Calculated properties

HSE06 hybrid DFT gives Li2TlMnCl8 (space group P-1) a computed electronic band gap of 1.94 eV.
r²SCAN+rVV10 predicts that C12H8S4 (space group P-1) has a computed electronic band gap of 2.32 eV.